With r2SCAN+SOC, we obtain for the (110) surface of PbS2 [Pa-3] (9.7 Å film) a calculated minimum direct energy gap of 1.178 eV. With vdW-DF2, we obtain for MgPb$_4$S$_2$Se$_3$ (11$\bar{2}$0) [#160] (4.2 Å slab) (remark: doubtful: the cells may differ in a second way, such as a distortion that only some of them made, so their differences needn't come from the stated change) a calculated minimum direct energy gap of 1.981 eV. Calculations on the (11-20) surface of Mg2STe [R3m] (10.6 Å film) with HSE06 yield a calculated minimum direct energy gap of 3.055 eV. With HSE06, we obtain for La$_4$N$_2$O$_3$ (010) [#12] (5.5 Å slab) a calculated minimum direct energy gap of 1.810 eV. Calculations on full-Heusler Sr$_2$AuBi (110) (11.1 Å slab) with HSE06 yield a calculated minimum direct energy gap of 0.784 eV. With rMS-RPBEl, we obtain for Pd$_3$Zn$_2$O$_8$ (110) [#12] (10.0 Å slab) a calculated minimum direct energy gap of 0.654 eV. Calculations on SrScSn (100) [#129] (9.5 Å slab) with HSE06 yield a calculated minimum direct energy gap of 0.233 eV. With PBEsol, we obtain for the (100) surface of ZnInNO [Pca21] (11.7 Å film) a calculated minimum direct energy gap of 0.458 eV. Calculations on LaHS$_2$ [#11] with BLYP yield a calculated minimum direct energy gap of 2.411 eV. With HSE12+SOC, we obtain for In$_4$GaAs$_3$Sb$_2$ [#160] (remark: doubtful: the gap is so narrow that the bands may be crossed or inverted) a calculated minimum direct energy gap of 0.104 eV. With HSE06+D3, we obtain for a sheet of HRhS2 [Pmn21] (1 layer) a calculated minimum direct energy gap of 1.880 eV. Calculations on an ultrathin sheet of CaGe$_2$As$_2$ [#166] (number of layers: 3) with HSE06 (remark: doubtful: the gap is so narrow that the bands may be crossed or inverted) yield a calculated minimum direct energy gap of 0.285 eV. Calculations on lanthanum orthoantimonate (001) [#15] (8.2 Å slab) with HSE06 yield a calculated minimum direct energy gap of 3.813 eV. With HSE12s+SOC, we obtain for SrCa$_2$Te$_3$ (10$\bar{1}$0) [#164] (11.8 Å slab) a calculated minimum direct energy gap of 1.068 eV. In experiments on bulk Tl3AsSe3 (R3m), the band gap is 1.3 eV. Calculations on thallium arsenic selenide (11$\bar{2}$0) [#160] (4.9 Å slab) with HSE06@PBE yield a calculated minimum direct energy gap of 2.402 eV. With HISS+SOC, we obtain for BiSb$_3$Se$_6$ (010) [#11] (8.0 Å slab) a calculated minimum direct energy gap of 1.791 eV.